an MFM capacitor at V = 0 (film: Pca21 HfO2 (001), both electrodes: ZrN (111) with Zr termination) (8 cation layers, rock-salt ZrN strained to match the film, abrupt interfaces, single domain, polarization referenced to cubic fluorite) was studied in PBEsol with a finer k-mesh on r²SCAN+rVV10 geometries (remark: the same calculation in r2SCAN+rVV10 missed its lab check; the electrode is strained by up to 6.9%; includes any change in the interface's bonding), where its change in the electron barrier on polarization switching (pointing away from the electrode minus toward it) equals 0.42 eV.
a shorted FeCAP made of (001)-oriented Pca21 Hf0.5Zr0.5O2 and W(110) electrodes (8 cation planes thick, ordered alloy, bcc W strained to fit the film, abrupt single-domain model, polarization counted from cubic fluorite, with 1/2 H added for each outermost cation at its top interface, at the top electrode) was studied in LDA on r²SCAN+rVV10 geometries (remark: the same calculation in r2SCAN+rVV10 missed its lab check; includes any change in the interface's bonding), where its change in the electron barrier on polarization switching (pointing away from the electrode minus toward it) equals 0.08 eV.